When a Ga atom (bonded to 5 O; to 4 O without the defect; 3.69 Å from the defect) at an O vacancy (charge +2; the missing O was bonded to 3 Ga; nearest metals Ga at 2.0 Å, Ga at 2.2 Å, Ga at 2.6 Å, Ga at 3.1 Å and Ga at 3.4 Å) in amorphous Ga2O3 is calculated with DFT (r2SCAN) (remark: not checked against measurements; a learned potential made the glass; without the cell's charged background, about 0.2 eV higher per unit of positive charge; with the core hole its sign may differ), the initial-state ΔBE(Ga 1s) vs. the Ga mean in the defect-free film is 0.53 eV and the change in the atom's initial-state Ga 1s binding energy on introducing the defect is 0.62 eV.

When a Ga atom (bonded to 4 O; 3.30 Å from the defect) at interstitial H (charge -1; as a hydroxyl; nearest metals Ga at 2.4 Å, In at 2.4 Å, Ga at 2.5 Å, Zn at 2.6 Å and Ga at 2.7 Å) in amorphous In-Ga-Zn-O (In:Ga:Zn = 1:4:1) is calculated with DFT (r2SCAN) (remark: not checked against measurements; a learned potential made the glass; metals trap two of the electrons, and in HSE06 such forms are almost never as stable as charge +1; without the cell's charged background, about 0.2 eV higher per unit of positive charge; with the core hole its sign may differ), the initial-state ΔBE(Ga 1s) vs. the Ga mean in the defect-free film is 0.23 eV and the change in the atom's initial-state Ga 1s binding energy on introducing the defect is 0.03 eV.